Calculated properties

Within LDA, Zr₂AgC (space group No. 194) (under biaxial strain of -1% in the (0001) plane) is found to have a DOS near EF (about ±0.2 eV) of 0.759 states/eV per atom.